Calculated properties

Compound	Space group	System	Theory	Remark	Result
cubic intermetallic TiCu2	Fd-3m	-	DFT (PBEsol)	-	mean density of states in a window of roughly ±0.4 eV centred on E_F 1.135 states/eV per atom; spin polarization around the Fermi energy 34.81 %; largest single-site spin moment (m_max) 1.209 μ_B
InGeGaTe3	Fmm2	-	HISS	-	mean density of states in a window of roughly ±0.4 eV centred on E_F 0.266 states/eV per atom
hexagonal nickel germanide Ni2Ge	P6_3/mmc	Sb at the Ge position (Sb(Ge)), 1 in 12	rVV10	-	mean density of states in a window of roughly ±0.4 eV centred on E_F 0.638 states/eV per atom
tetragonal calcium scandium antimonide CaScSb	P4/nmm	-	hybrid DFT (HSE06)	-	mean density of states in a window of roughly ±0.4 eV centred on E_F 0.475 states/eV per atom
trigonal Nb2SeTe7W2	P3m1	Sb at the Te position (Sb(Te)) (site 6 of 7), 1 in 21	DFT (LDA)	-	mean density of states in a window of roughly ±0.4 eV centred on E_F 0.544 states/eV per atom
tetragonal manganese nitride Mn3N2	I4/mmm	Se at the N position (Se(N)), 1 in 16	DFT (r2SCAN)	-	mean density of states in a window of roughly ±0.4 eV centred on E_F 0.298 states/eV per atom; spin polarization around the Fermi energy 1.14 %; net magnetic moment of the simulation cell (spin only) 0.437 μ_B; largest single-site spin moment (m_max) 3.870 μ_B
Zr2CuP	Amm2	neutral Zr-on-Cu antisite, 28-atom cell	DFT (r2SCAN)	-	mean density of states in a window of roughly ±0.4 eV centred on E_F 0.563 states/eV per atom
tetragonal niobium germanide Nb3Ge2	P4/mbm	neutral Nb-site vacancy (V(Nb)) (4-fold site), 30-atom cell	HISS	-	mean density of states in a window of roughly ±0.4 eV centred on E_F 0.342 states/eV per atom
cubic intermetallic Ti7Al	Fm-3m	neutral Al-site vacancy (V(Al)), 32-atom cell	DFT (r2SCAN)	-	mean density of states in a window of roughly ±0.4 eV centred on E_F 1.466 states/eV per atom
α-MoB2	P6/mmm	Ta substituting for Mo, 1 in 8	rSCAN	-	mean density of states in a window of roughly ±0.4 eV centred on E_F 0.462 states/eV per atom
rhombohedral scandium vanadium chromium oxide ScVCr2O6	R3	Ni at the Cr position (Ni(Cr)) (site 1 of 2), 1 in 8	DFT (PBEsol)	-	mean density of states in a window of roughly ±0.4 eV centred on E_F 0.411 states/eV per atom; spin polarization around the Fermi energy -79.38 %; net magnetic moment of the simulation cell (spin only) 16 μ_B; largest single-site spin moment (m_max) 2.338 μ_B
tetragonal intermetallic TaIrAl2	P4/mmm	Pb at the Al position (Pb(Al)), 1 in 16	DFT (PBEsol)	-	mean density of states in a window of roughly ±0.4 eV centred on E_F 0.300 states/eV per atom
rhombohedral As4BiLa5	R-3m	neutral La-site vacancy (V(La)) (site 2 of 3), 40-atom cell	vdW-DF2	-	mean density of states in a window of roughly ±0.4 eV centred on E_F 0.379 states/eV per atom
tetragonal hafnium gold sulfide Hf4AuS8	I-4m2	-	hybrid DFT (HSE06)	-	mean density of states in a window of roughly ±0.4 eV centred on E_F 0.276 states/eV per atom
triclinic indium aluminum antimonide In3AlSb4	P-1	neutral H interstitial defect (H(i)), 32-atom cell	WC	-	mean density of states in a window of roughly ±0.4 eV centred on E_F 0.537 states/eV per atom
hexagonal intermetallic TiZnGa	P6_3/mmc	Cd at the Zn position (Cd(Zn)), 25% Cd	DFT (r2SCAN)	doubtful: the average over energy may be far from the value at the Fermi level itself, and can even change the other way	mean density of states in a window of roughly ±0.4 eV centred on E_F 0.455 states/eV per atom
monoclinic iron ruthenium silicide Fe11RuSi2	Cm	close pair	DFT (r2SCAN)	-	mean density of states in a window of roughly ±0.4 eV centred on E_F 0.603 states/eV per atom; spin polarization around the Fermi energy -33.31 %; net magnetic moment of the simulation cell (spin only) 56.93 μ_B; largest single-site spin moment (m_max) 2.790 μ_B; pair interaction energy (negative = attractive) -0.435 eV
tetragonal intermetallic TaFe2Ni9	P4/mmm	-	DFT (PBEsol)	-	mean density of states in a window of roughly ±0.4 eV centred on E_F 0.757 states/eV per atom; spin polarization around the Fermi energy -44.77 %; largest single-site spin moment (m_max) 3.021 μ_B
rhombohedral intermetallic LaPd2Ga	R-3m	Zn at the Ga position (Zn(Ga)), 1 in 8	BEEF-vdW	-	mean density of states in a window of roughly ±0.4 eV centred on E_F 0.580 states/eV per atom
MAX-phase CGaNb2	-	Au at the Nb position (Au(Nb)), 1 in 16	hybrid DFT (HSE06)	-	mean density of states in a window of roughly ±0.4 eV centred on E_F 0.318 states/eV per atom
tetragonal As2NbSi2Ti	P4mm	Mo at the Ti position (Mo(Ti)), 1 in 4	OFR2	-	mean density of states in a window of roughly ±0.4 eV centred on E_F 0.287 states/eV per atom
orthorhombic intermetallic Ba3Ag8	Immm	Pd at the Ag position (Pd(Ag)) (site 1 of 4), 1 in 24	HSE03	-	mean density of states in a window of roughly ±0.4 eV centred on E_F 0.358 states/eV per atom
HfAs	Cmcm	-	HSE12s	-	mean density of states in a window of roughly ±0.4 eV centred on E_F 0.340 states/eV per atom
trigonal tantalum tungsten molybdenum phosphide Ta2W2Mo3P7	P3m1	neutral Mo-on-P antisite defect (Mo(P)) (site 4 of 7), 56-atom cell	DFT (PBEsol)	-	mean density of states in a window of roughly ±0.4 eV centred on E_F 0.365 states/eV per atom
tetragonal intermetallic ZrNbSn	I4/mmm	Si at the Sn position (Si(Sn)), 1 in 10	hybrid DFT (HSE06)	-	mean density of states in a window of roughly ±0.4 eV centred on E_F 0.452 states/eV per atom
Mg3RuPd2Sn3	P-62m	Bi substituting for Sn, 1 in 9	hybrid DFT (HSE06)	-	mean density of states in a window of roughly ±0.4 eV centred on E_F 0.326 states/eV per atom
trigonal calcium nickel zinc antimonide Ca3Ni2Zn2Sb4	P-3m1	neutral Sb-site vacancy (V(Sb)) (4-fold site), 33-atom cell	DFT (r2SCAN)	-	mean density of states in a window of roughly ±0.4 eV centred on E_F 0.466 states/eV per atom
monoclinic cobalt nickel phosphide Co3NiP4	Pm	Fe at the Co position (Fe(Co)) (site 1 of 3), 1 in 12	r2SCAN+SOC	-	mean density of states in a window of roughly ±0.4 eV centred on E_F 0.495 states/eV per atom
orthorhombic barium indium germanide Ba3In2Ge2	Immm	-	DFT (r2SCAN)	-	mean density of states in a window of roughly ±0.4 eV centred on E_F 0.402 states/eV per atom
trigonal molybdenum carbide Mo2C	P-31m	Cu at the Mo position (Cu(Mo)), 1 in 18	DFT (r2SCAN)	-	mean density of states in a window of roughly ±0.4 eV centred on E_F 0.549 states/eV per atom
CrPt6Au	P4/mmm	neutral Cr-on-Pt antisite (next to 4 Cr and 8 Pt), 32-atom cell	r2SCAN+rVV10	-	mean density of states in a window of roughly ±0.4 eV centred on E_F 0.966 states/eV per atom; spin polarization around the Fermi energy 34.46 %; largest single-site spin moment (m_max) 2.950 μ_B
hexagonal cobalt silicide Co3Si	P6_3/mmc	In at the Co position (In(Co)), 1 in 18	DFT (r2SCAN)	-	mean density of states in a window of roughly ±0.4 eV centred on E_F 1.078 states/eV per atom